First-principles data

Within r²SCAN+D3(BJ), HgB2C8N8 in P-3m1 (-3% biaxial strain in the (0001) plane) is found to have a strain energy per atom of 3.656 meV per atom and a mean biaxial stress (tension positive) of -1.167 GPa.
Within PBEsol, Ti6SeO5 in P-62m (-1% biaxial strain in the (10-10) plane) is found to have a strain energy per atom of 2.934 meV per atom and a mean biaxial stress (tension positive) of -4.590 GPa.
tetragonal RbK₂H₂F in No. 139 (+1.5% biaxial strain in the (001) plane) was studied in optB88-vdW, where its strain energy per atom equals 1.199 meV per atom and its mean biaxial stress (tension positive) equals 0.721 GPa.
Within r²SCAN+D3(BJ), rhombohedral LiSc₂TaO₆ in No. 146 (+1.5% biaxial strain in the (0001) plane) is found to have a strain energy per atom of 5.186 meV per atom and a mean biaxial stress (tension positive) of 4.796 GPa.
Within OFR2, chalcopyrite AgInS₂ in No. 122 (+4.5% shear strain between [100] and [001]) is found to have a strain energy per atom of 2.802 meV per atom and a tangential stress of 0.896 GPa.
Within r²SCAN+D3(BJ), rhombohedral BaB₂GeO₆ in No. 148 (-0.75% uniaxial strain along [0001]) is found to have a strain energy per atom of 0.133 meV per atom and a uniaxial stress (tension positive) of -0.509 GPa.
Within LDA, gamma-InSe in R3m (-1.2% biaxial strain in the (0001) plane) is found to have a strain energy per atom of 2.096 meV per atom and a mean biaxial stress (tension positive) of -1.017 GPa.
orthorhombic SiGe in No. 38 (+4.5% shear strain between [100] and [001]) was studied in PBEsol, where its strain energy per atom equals 9.125 meV per atom and its tangential stress equals 3.049 GPa.
Within PET-OMat-S (machine-learned potential), rhombohedral Ga₂AlBP₄ in No. 160 (-1.5% biaxial strain in the (11-20) plane) is found to have a strain energy per atom of 5.282 meV per atom and a mean biaxial stress (tension positive) of -3.063 GPa.
Within PBEsol, cubic TiRuAl₂ in No. 216 (+2.4% biaxial strain in the (001) plane) is found to have a strain energy per atom of 4.764 meV per atom and a mean biaxial stress (tension positive) of 2.460 GPa.
zinc-blende CdTe (+1% biaxial strain in the (111) plane) was studied in WC, where its strain energy per atom equals 1.390 meV per atom and its mean biaxial stress (tension positive) equals 0.727 GPa.
monoclinic Mg₂ZnCdSe₄ in No. 8 (+3% biaxial strain in the (010) plane) was studied in PBEsol, where its strain energy per atom equals 12.28 meV per atom and its mean biaxial stress (tension positive) equals 2.548 GPa.
Within PET-OMAD-S (machine-learned potential), CsRbAgSb in Ama2 (+3% biaxial strain in the (001) plane) is found to have a strain energy per atom of 7.607 meV per atom and a mean biaxial stress (tension positive) of 0.977 GPa.
Within r2SCAN, MgHfN2 in I41/amd (+3.6% uniaxial strain along [100]) is found to have a strain energy per atom of 14.89 meV per atom and a uniaxial stress (tension positive) of 11.51 GPa.
Within PBEsol, tetragonal CaWO₄ in No. 88 (+2% uniaxial strain along [001]) is found to have a strain energy per atom of 1.650 meV per atom and a uniaxial stress (tension positive) of 2.037 GPa.
rhombohedral In₄AlN₅ in No. 160 (-4.5% uniaxial strain along [1-100], other dimensions held) was studied in PET-OMat-S (machine-learned potential), where its strain energy per atom equals 21.55 meV per atom and its uniaxial stress (tension positive) equals -10.44 GPa.
rhombohedral AuAlS₂ in No. 166 (+1% biaxial strain in the (0001) plane) was studied in r2SCAN, where its strain energy per atom equals 1.631 meV per atom and its mean biaxial stress (tension positive) equals 1.405 GPa.
Within r2SCAN, rhombohedral Mg₂SeTe in No. 166 (+0.5% uniaxial strain along [1-100]) is found to have a strain energy per atom of 0.167 meV per atom and a uniaxial stress (tension positive) of 0.472 GPa.
rhombohedral Mg₂Co₃Ga in No. 166 (-1% biaxial strain in the (0001) plane) was studied in HSE06 (remark: doubtful), where its strain energy per atom equals 2.199 meV per atom and its mean biaxial stress (tension positive) equals -2.455 GPa.
Cs2Al2P2S in C2/m (+2% biaxial strain in the (001) plane, other dimensions held) was studied in PET-OMat-S (machine-learned potential), where its strain energy per atom equals 5.344 meV per atom and its mean biaxial stress (tension positive) equals 1.452 GPa.
Within PBEsol, chalcopyrite CuGaSe₂ (-0.5% biaxial strain in the (100) plane) is found to have a strain energy per atom of 0.289 meV per atom and a mean biaxial stress (tension positive) of -0.432 GPa.
orthorhombic HRhS₂ in No. 31 (+1% biaxial strain in the (010) plane) was studied in vdW-DF-cx, where its strain energy per atom equals 1.654 meV per atom and its mean biaxial stress (tension positive) equals 1.748 GPa.
Within HSE06+D3(BJ), orthorhombic SbO₂At in No. 63 (+2% biaxial strain in the (001) plane, other dimensions held) is found to have a strain energy per atom of 11.25 meV per atom and a mean biaxial stress (tension positive) of 4.428 GPa.
hexagonal CsNdS₂ in No. 194 (+3% biaxial strain in the (0001) plane, other dimensions held) was studied in CHGNet 0.3.0 (machine-learned potential), where its strain energy per atom equals 12.16 meV per atom and its mean biaxial stress (tension positive) equals 1.980 GPa.
Within r2SCAN, KSbS2 in C2/c (+1.5% uniaxial strain along [010], other dimensions held) is found to have a strain energy per atom of 0.393 meV per atom and a uniaxial stress (tension positive) of 0.274 GPa.
rhombohedral In₅Ga₂P₅As₂ in No. 160 (+1.5% biaxial strain in the (0001) plane) was studied in PET-MAD-S 1.6 (machine-learned potential), where its strain energy per atom equals 4.590 meV per atom and its mean biaxial stress (tension positive) equals 1.935 GPa.
Within LDA, GaS in R-3m (-3% uniaxial strain along [11-20], other dimensions held) is found to have a strain energy per atom of 7.338 meV per atom and a uniaxial stress (tension positive) of -3.947 GPa.
Within PET-OMat-S (machine-learned potential), periclase (MgO) (+3.6% biaxial strain in the (110) plane, other dimensions held) is found to have a strain energy per atom of 27.73 meV per atom and a mean biaxial stress (tension positive) of 11.89 GPa.
Within WC, orthorhombic KNa₂ZnH₅ in No. 71 (-1.5% biaxial strain in the (001) plane) is found to have a strain energy per atom of 1.331 meV per atom and a mean biaxial stress (tension positive) of -1.129 GPa.
Within LDA, orthorhombic CaS₃ in No. 41 (-2.25% biaxial strain in the (001) plane, other dimensions held) is found to have a strain energy per atom of 8.553 meV per atom and a mean biaxial stress (tension positive) of -2.960 GPa.
laitakarite (Bi₄Se₃) in No. 166 (+1% biaxial strain in the (0001) plane) was studied in r²SCAN+D3(BJ), where its strain energy per atom equals 1.380 meV per atom and its mean biaxial stress (tension positive) equals 0.714 GPa.
Within PBEsol, NbP2 in C2/m (+1% biaxial strain in the (001) plane, other dimensions held) is found to have a strain energy per atom of 3.796 meV per atom and a mean biaxial stress (tension positive) of 3.817 GPa.